OH-terminated α-Al2O3(1-102) with terminal and bridging OH densities of 4.1 and 4.1 nm⁻², respectively, C atom (bonded to 3 H and C; 1.6 Å above the adsorbate-free surface's top heavy atom) of intact adsorbed acetylacetone (enol), adsorbed at an areal density of 0.82/nm² | r²SCAN ΔSCF on r²SCAN+rVV10 geometries (remark: at best metastable, as a reacted form is lower) | core-level C 1s binding energy (from the vacuum level of the adsorbate-free surface, calibrated to one measured line) 290.17 eV
SiO2 glass of ordinary density modelled by the bond-switching method, reaction Si-O + HBr → Si-Br + H-O of one molecule with one Si-O bond, product state, one 1.63 Å Si–O bond chosen for a low-energy product, attacked Si bonded to 4 O, leaving O bonded to 2 Si at 133° to the reacting bond | r²SCAN+rVV10 (remark: the glass is a bond-switching model) | distance from the attacked Si to the leaving O 3.00 Å | distance from the attacked Si to the molecule's Br 2.22 Å | distance from the molecule's Br to the transferred H 2.60 Å | distance from the leaving O to the transferred H 0.97 Å
the gas-phase ligand exchange Pt(acac)2 + Al(CH3)2Cl → Pt(acac)Cl + Al(acac)(CH3)2, acac: acetylacetonate | PBE0-D3(BJ)//ωB97X-D3(BJ) (remark: not checked against measurements) | transition-state enthalpy at 298 K (relative to the separated reactants, singlet path, step 2 of 2) -82.5 kJ/mol
w-AlN, titanium–hydrogen defect pair (Ti_Al–H_i), overall spin moment 0 μB when the defect charge is +2, 1 μB when it is +1, metastable arrangement when it is +2 | r²SCAN + one-dimensional multiphonon theory with HSE06 coupling (remark: one charge is never the lowest (negative U); the pair isn't bound at some charges; such values missed their lab check badly, and real capture can be far faster) | direct multiphonon capture cross-section at 300 K (hole capture at charge +1) 4.5e-23 cm²
reaction Ti(N(CH3)2)3* → Ti(N(CH3)2)2* + N(CH3)2* on Si/Ti-terminated C54-TiSi2(131) (axes a < b < c) | rev-vdW-DF2 (remark: this method missed its lab check) | activation barrier from the adsorbed reactant 1.09 eV
(010)-oriented 180° domain boundary in polar orthorhombic Hf0.889Y0.056Nb0.056O2, space group Pca2_1, tetragonal distortion pattern preserved across the wall, polar layers aligned, single random configuration of 216 sites | HSE06 on r²SCAN+rVV10 geometries (remark: not checked against measurements; a lower form on the path isn't counted) | wall energy 289 mJ/m²
ZrSiO4 (I41/amd), N on O's site next to N on O's site, charge -1, spin 1/2, about C1 symmetry, nucleus: Zr with 7 O at 2.13 to 2.30 Å and 1 N at 2.16 Å, 2.16 Å from the atom with the most spin | PBEsol on HSE06 geometries (remark: this charge is never the stable one; the isotropic part lacks core polarization) | axial ⁹¹Zr hyperfine coupling b (A∥ = a + 2b) -0.98 MHz
In-La-O in the amorphous phase, cation composition In:La = 5:1 | TASK (remark: a learned potential made the glass; not checked against measurements; this method's gaps are too narrow, to judge by measurements on In-Ga-Zn oxides; larger cells give narrower gaps) | calculated gap with tail states 2.46 eV
In-Zn-O in the amorphous phase (In:Zn at. ratio 1:2), In atom (bonded to 5 O; 2.51 Å from the defect) at interstitial H (charge -1; as a hydroxyl; nearest metals Zn at 2.4 Å, Zn at 2.4 Å, Zn at 2.4 Å, Zn at 2.4 Å and In at 2.5 Å) | r2SCAN (remark: not checked against measurements; a learned potential made the glass; it may ionize in a larger cell; metals trap two of the electrons, and in HSE06 such forms are almost never as stable as charge +1; without the cell's charged background, about 0.2 eV higher per unit of positive charge; with the core hole its sign may differ) | initial-state In 1s binding-energy shift (relative to its element's mean in the defect-free film) 0.12 eV | initial-state In 1s binding-energy shift (relative to the same atom without the defect) 0.10 eV
(10-10) face of beta-Si3N4 carrying 4.5 NH2 and 4.5 NH groups per square nanometer, etch step (*N)2SiF2 + HF(g) → (*N)SiF3 + *NH (HF breaking the Si-N back bond, with a neighbouring group of the surface as the proton's relay; once the site has reacted with 1 HF), cell area 1.32 nm² | r²SCAN+rVV10 | length of the new Si-F bond in the product 1.65 Å | length of the new N-H bond in the product (shorter of two) 1.01 Å | length of the new N-H bond in the product (longer of two) 1.02 Å
monoclinic ZrO2 (P21/c), Ga on Zr's site, charge +2, spin 3/2, about C1 symmetry | PBEsol on HSE06 geometries (remark: a lower, rearranged state exists) | net spin on all the Ga atoms -0.01 electrons | net spin on all the O atoms 3.10 electrons | net spin on all the Zr atoms -0.09 electrons
Ru_i in amorphous MgAl2O4, in charge state 0, mean value across supercells | r2SCAN (remark: a learned potential made the glass; an electronic state is unsure) | Bader charge of Ru (at the transition state of migration) -0.15 e | net spin moment (at the transition state of migration) 1 μB | distance from Ru to its nearest atom (at the transition state of migration) 2.02 Å | strain energy of the glass (at the transition state of migration) 1.75 eV
monoclinic HfO2, barium–titanium defect pair (Ba_Hf–Ti_Hf), ground-state structure at each charge state q | HSE06 (remark: not checked against measurements) | relaxation volume (charge -3, Fermi level at the valence band top) 20.8 Å³ | relaxation volume (charge -3, Fermi level at the conduction band bottom) 20.7 Å³
rutile SnO2, palladium on the tin site (Pd_Sn), ground-state structure at each charge state q | HSE06 (remark: not checked against measurements) | transition level above valence band (0/-1) 2.85 eV | pressure coefficient of the transition level's height above the valence band (0/-1) 30 meV/GPa | pressure coefficient of the transition level's depth below the conduction band (0/-1) 25 meV/GPa
ordered Hf0.5Zr0.5O2 (Pc), aluminum–titanium defect pair (Al_Zr–Ti_Hf), atomically ordered alloy, global-minimum geometry for each charge state q | HSE06 (remark: the pair may not be bound; not checked against measurements) | transition level above valence band (-2/-3) 5.22 eV | pressure coefficient of the transition level's height above the valence band (-2/-3) 21 meV/GPa | pressure coefficient of the transition level's depth below the conduction band (-2/-3) -10 meV/GPa
SiH4 adsorbate on the Si termination of CoSi2(111) with an existing PF3 adlayer (1.8 PF3 nm⁻²), supercell area of 1.12 nm² | rev-vdW-DF2 | Si-H bond length within the adsorbate 1.49 Å
ZrB2 (P6/mmm), chromium diffusing by the vacancy mechanism, substitutional on the Zr site, paired with a Zr vacancy, chemical potentials limited by the elemental phases or spontaneous vacancy formation, competing compounds neglected | PBEsol on r²SCAN geometries (remark: the same calculation in r2SCAN missed its lab check; may not be converged with the cell's size; diffusion in real samples may be far faster) | activation energy of diffusion with equilibrium vacancies (Zr-rich) 10.73 eV | activation energy of diffusion with equilibrium vacancies (B-rich) 7.49 eV
diamond-cubic Ge, antimony-vacancy complex (Sb_Ge–V_Ge), ground-state structure at each charge state q | HSE06 (remark: the spin is unsure) | change in formation energy at a hydrostatic volume change of -1.5% (charge -1, Fermi level at the valence band top) -70 meV | change in formation energy at a hydrostatic volume change of +1.5% (charge -1, Fermi level at the valence band top) 52 meV | change in formation energy at -2% biaxial strain in the (001) plane in the most favourable orientation (charge -1, Fermi level at the valence band top) -355 meV | change in formation energy at +2% biaxial strain in the (001) plane in the most favourable orientation (charge -1, Fermi level at the valence band top) -169 meV | change in formation energy at -1% strain under uniaxial stress along [110] in the most favourable orientation (charge -1, Fermi level at the valence band top) -132 meV | change in formation energy at +1% strain under uniaxial stress along [110] in the most favourable orientation (charge -1, Fermi level at the valence band top) -53 meV
pristine monoclinic WO3(001) slab after swapping 5.5 O atoms per nm² for 2 Cl atoms each, 1.08 nm² supercell | rev-vdW-DF2//r²SCAN+rVV10 (remark: a rebuilt layer, which a real surface needn't reach) | shift of the vacuum level from the unmodified surface (against the potential deep in the slab) 0.10 eV
KTaO3 perovskite, (110) film at +2% biaxial strain, space group Cmm2, pseudocubic axes a ≤ b | LDA (remark: not checked against measurements; the cell is polar, so this may be a frozen ferroelectric's response; the soft mode is very sensitive to the pseudopotentials) | ionic polarization from formal charges 13.3 μC/cm²
a-In–Ga–Zn–O with cation ratio In:Ga:Zn = 4:1:1, In atom (bonded to 6 O at 2.15 to 2.25 Å), sample 7, generated by quenching, no defect introduced | r²SCAN with semicore states (remark: such values missed their lab check, which had only other elements; a learned potential made the glass) | quadrupole coupling C_Q of ¹¹⁵In 176 MHz
an intermediate of the gas-phase reaction HfCl4 + Si(OH)3(Si(OH)3) → Hf(Si(OH)3)Cl3 + SiCl(OH)3, singlet, whose only reacting bonds are the old Si-Si and the new Si-Cl, off the path; second reactant: a molecular model of an oxygen vacancy, which is an Si-Si bond; surface modeled: silica | ωB97X-D3(BJ) | entropy at 298 K and 1 bar relative to the separated reactants -209.0 J/(mol K) | Hf-O distance (shortest additional bond between the two reactants) 2.16 Å | Hf-O Mayer bond order (shortest additional bond between the two reactants) 0.57 | Hf-O distance (longest additional bond between the two reactants) 2.29 Å | Hf-O Mayer bond order (longest additional bond between the two reactants) 0.36 | total Hirshfeld charge on the first reactant's atoms -0.28 e
gas-phase reaction MoH2Cp2 + Si(NH2)4 → MoH2(NH2)Cp + Si(NH2)3(cyclo[CHCHCHCHCH]), second reactant: a molecular model of an amino group; surface modeled: silicon nitride | ωB97X-D3(BJ) | Si-C distance (new bond in the second product) 1.91 Å | Si-C Mayer bond order (new bond in the second product) 0.92 | Hirshfeld charge on the Si in the second product 0.45 e
Si0.5Ge0.5(100) with all dimers as OH–Si–Ge–H, alternating in orientation along the row, C atom (in C2H5; bonded to 2 H and C, and to Si of the surface) of reacted AlEt3 (split into C4H11AlO (with OH from the slab, with no bond to the surface) and C2H5 (on Si)), adsorbed at an areal density of 0.82/nm² | PBEsol ΔSCF on r²SCAN+rVV10 geometries (remark: not checked against measurements; one random arrangement of the alloy; other products may be lower) | core-level C 1s binding-energy shift (relative to C bonded to 2 H, C and Al in gaseous AlEt3) -0.69 eV